Calculated properties

DFT (r2SCAN) gives Au1 Br1 F8 Rb2 [Immm] a field gradient Vzz (Rb) of -2.17 ×10²¹ V/m², a field gradient's asymmetry (Rb) of 0.15, a quadrupole coupling size (Rb) of 6.99 MHz, a highest NQR line (Rb) of 3.51 MHz, a field gradient Vzz (Br) of -159 ×10²¹ V/m² and a field gradient's asymmetry (Br) of 0.00.
DFT (r2SCAN) predicts that CsZnBe3F9 [P-6c2] has a field gradient Vzz (Cs) of 9.42 ×10²¹ V/m², a field gradient's asymmetry (Cs) of 0.00, a quadrupole coupling size (Cs) of 0.781 MHz, a highest NQR line (Cs) of 0.167 MHz, a field gradient Vzz (Zn) of -0.94 ×10²¹ V/m² and a field gradient's asymmetry (Zn) of 0.00.
DFT (r2SCAN) predicts that LaMgB [Cmcm] has a field gradient Vzz (La) of 30.1 ×10²¹ V/m², a field gradient's asymmetry (La) of 0.07, a quadrupole coupling size (La) of 150 MHz, a highest NQR line (La) of 32.1 MHz, a field gradient Vzz (Mg) of -0.36 ×10²¹ V/m² and a field gradient's asymmetry (Mg) of 0.52.
r2SCAN+U gives K2MnV2O7 [P-421m] a field gradient Vzz (K) of -1.37 ×10²¹ V/m², a field gradient's asymmetry (K) of 0.02, a quadrupole coupling size (K) of 2.00 MHz, a highest NQR line (K) of 0.999 MHz, a field gradient Vzz (Mn) of 4.77 ×10²¹ V/m² and a field gradient's asymmetry (Mn) of 0.00.
DFT (r2SCAN) gives Ag2 Al1 S4 Sn1 [I-4] a field gradient Vzz (S) of 5.73 ×10²¹ V/m², a field gradient's asymmetry (S) of 0.86, a quadrupole coupling size (S) of 9.62 MHz and a highest NQR line (S) of 5.37 MHz.
DFT (r2SCAN) predicts that Ga3 Mg3 Pd2 Ru1 [P-62m] has a field gradient Vzz (Mg) of 0.44 ×10²¹ V/m², a field gradient's asymmetry (Mg) of 0.93, a quadrupole coupling size (Mg) of 2.11 MHz, a highest NQR line (Mg) of 0.564 MHz, a field gradient Vzz (Ru) of 0.51 ×10²¹ V/m² and a field gradient's asymmetry (Ru) of 0.00.
r2SCAN+rVV10 gives Mn2 Se6 Tl3 U1 [C2/m] a field gradient Vzz (Mn) of 0.29 ×10²¹ V/m², a field gradient's asymmetry (Mn) of 0.10, a quadrupole coupling size (Mn) of 2.35 MHz and a highest NQR line (Mn) of 0.703 MHz.
r2SCAN+rVV10 gives Cu2 Ge1 Te4 Tl2 [Fmm2] a field gradient Vzz (Ge) of 0.74 ×10²¹ V/m², a field gradient's asymmetry (Ge) of 0.79, a quadrupole coupling size (Ge) of 3.51 MHz and a highest NQR line (Ge) of 0.554 MHz.